VSi2 [P6222, no. 180], isolated [0001] wire in vacuum, 0.95 nm in diameter,, 36 atoms per repeat, as V12Si24 by PBEsol on rescaled r2SCAN geometries -> maximum atomic magnetic moment 1.84 μB, min. on-site moment μ_min (negative if antiparallel to μ_max) -1.13 μB, net magnetic moment per 36-atom cell (sum of atomic moments) 1.85 μB
AlN [P63mc, no. 186], brittle cleavage along a (10-10) sheet of Cd solutes occupying Al lattice sites, wurtzite structure, 1.62 Cd per nm² or 1 per 4 primitive cells of the plane, neutral cell, cut between atomic planes 1.79 Å apart, with Al and N outermost on both sides by r2SCAN -> maximum local magnetic moment at a rigid opening of 0.25 Å 0.39 μB, maximum local magnetic moment at a rigid opening of 0.45 Å 0.40 μB, maximum local magnetic moment at a rigid opening of 0.65 Å 0.41 μB, maximum local magnetic moment at a rigid opening of 0.9 Å 0.41 μB, maximum local magnetic moment at a rigid opening of 1.4 Å 0.43 μB, maximum local magnetic moment at a rigid opening of 2.2 Å 0.47 μB
Ta2N [P-3m1, no. 164], isolated [2-1-10] wire in vacuum, 0.47 nm in diameter,, 4 atoms per repeat, as Ta2N2 by r2SCAN (remark: magnetic here, unlike the bulk, perhaps spuriously) -> maximum atomic magnetic moment 0.30 μB, min. on-site moment μ_min (negative if antiparallel to μ_max) -0.30 μB, net magnetic moment per 4-atom cell (sum of atomic moments) 0.00 μB
BeTe [F-43m, no. 216], cleavage along the (111) plane, cut between atomic planes 2.45 Å apart, with Be outermost on one side and Te on the other by r2SCAN -> maximum local magnetic moment at a rigid opening of 2.6 Å 0.09 μB, maximum local magnetic moment at a rigid opening of 3.6 Å 0.12 μB
TiSi2 [Cmcm, no. 63], isolated [001] wire in vacuum, 0.78 nm in diameter,, 12 atoms per repeat, as Ti4Si8 by r2SCAN (remark: magnetic here, unlike the bulk, perhaps spuriously) -> maximum atomic magnetic moment 0.95 μB, min. on-site moment μ_min (negative if antiparallel to μ_max) -0.12 μB, net magnetic moment per 12-atom cell (sum of atomic moments) 1.43 μB
Ti [P63/mmc, no. 194], isolated [10-10] wire in vacuum, 0.59 nm in diameter,, 8 atoms per repeat by r2SCAN (remark: partly reconstructed from the ideal cut; magnetic here, unlike the bulk, perhaps spuriously; a lower magnetic state may have been missed) -> maximum atomic magnetic moment 0.79 μB, min. on-site moment μ_min (negative if antiparallel to μ_max) -0.76 μB, net magnetic moment per 8-atom cell (sum of atomic moments) 1.12 μB
Ni [Fm-3m, no. 225], unsupported (110) film with a thickness of 1.1 nm, made, 9 atomic layers by PBEsol -> maximum atomic magnetic moment 0.74 μB, min. on-site moment μ_min (negative if antiparallel to μ_max) 0.61 μB, net magnetic moment per 9-atom cell (sum of atomic moments) 5.93 μB
Co [P63/mmc, no. 194], unsupported (0001) film with a thickness of 0.79 nm, made, 4 atomic layers, with 9.6 F atoms/nm² adsorbed in an ordered layer on the top face by PBEsol (remark: a lower magnetic state may have been missed) -> maximum atomic magnetic moment 1.90 μB, min. on-site moment μ_min (negative if antiparallel to μ_max) 0.14 μB, net magnetic moment per 9-atom cell (sum of atomic moments) 13.67 μB